First-principles data

crystal	case	theory	remark	result
InP(110) surface carrying 5.4 adsorbed iodine atoms per nm², with no adsorbates beforehand	reaction 1/2 I2(g) → I(surface), lateral cell area of 1.47 nm²	rev-vdW-DF2//r2SCAN+rVV10	r2SCAN+rVV10 missed its lab check on metals; a rebuilt layer, which a real surface needn't reach	average reaction energy from zero to this coverage -1.27 eV; ΔEr averaged over the coverage interval starting at 4.1 nm⁻² and ending at this coverage -1.05 eV
H-terminated 4H-SiC(000-1) (one H per top C) with 1.0 H per nm² replaced by F	reaction H(surface) + 1/2 F2(g) → F(surface) + 1/2 H2(g), lateral cell area of 0.98 nm²	rev-vdW-DF2//r2SCAN+rVV10	r2SCAN+rVV10 missed its lab check on metals; on the hexagonally stacked one of this polytype's two terraces	average reaction energy from zero to this coverage -1.45 eV
Ge(100)-(2×1) with mixed OH/H termination (one OH and one H on every dimer, all OH on a common side of the row) in which 0.8 OH/nm² have been swapped for Cl	reaction OH(surface) + HCl(g) → Cl(surface) + H2O(g), lateral cell area of 1.28 nm²	rev-vdW-DF2//r2SCAN+rVV10	r2SCAN+rVV10 missed its lab check on metals	average reaction energy from zero to this coverage -0.62 eV
Nb(110) surface carrying 1.1 adsorbed sulfur atoms per nm², with no termination before adsorption	reaction H2S(g) → S(surface) + H2(g), lateral cell area of 0.92 nm²	RPBE//r2SCAN+rVV10	r2SCAN+rVV10 missed its lab check	average reaction energy from zero to this coverage -2.94 eV
I-adsorbed Si(111) (θ = 1.3 I/nm², clean starting surface: 2×2 with adatoms and rest atoms)	reaction 1/2 I2(g) → I(surface), lateral cell area of 1.53 nm²	rev-vdW-DF2//r2SCAN+rVV10	r2SCAN+rVV10 missed its lab check on metals; a rebuilt layer, which a real surface needn't reach	average reaction energy from zero to this coverage -1.93 eV
initially bare α-Al2O3(0001), after replacing 5.1 O per nm² by S	reaction O(surface) + H2S(g) → S(surface) + H2O(g), 1.37 nm² cell	rev-vdW-DF2//r2SCAN+rVV10	not checked against measurements; a rebuilt layer, which a real surface needn't reach	average reaction energy from zero to this coverage 0.56 eV; ΔEr averaged over the coverage interval starting at 2.9 nm⁻² and ending at this coverage 0.56 eV
Au(100) surface carrying 11.9 adsorbed sulfur atoms per nm², with no termination before adsorption	reaction 1/2 S2(g) → S(surface), lateral cell area of 1.34 nm²	rev-vdW-DF2//r2SCAN+rVV10	r2SCAN+rVV10 missed its lab check; a rebuilt layer, which a real surface needn't reach	average reaction energy from zero to this coverage -0.92 eV; ΔEr averaged over the coverage interval starting at 8.9 nm⁻² and ending at this coverage -0.68 eV
GaAs(110) surface carrying 17.7 adsorbed hydrogen atoms per nm², with no adsorbates beforehand	reaction H(g) → H(surface), lateral cell area of 1.35 nm²	rev-vdW-DF2//r2SCAN+rVV10	r2SCAN+rVV10 missed its lab check on metals; a rebuilt layer, which a real surface needn't reach	average reaction energy from zero to this coverage -2.27 eV
GaN(10-10) passivated by one NH2 on each outermost Ga and one H on each outermost N, after replacing 1.0 NH2 per nm² by Br	reaction NH2(surface) + HBr(g) → Br(surface) + NH3(g), lateral cell area of 0.99 nm²	HSE06//r2SCAN+rVV10	not checked against measurements	average reaction energy from zero to this coverage -1.19 eV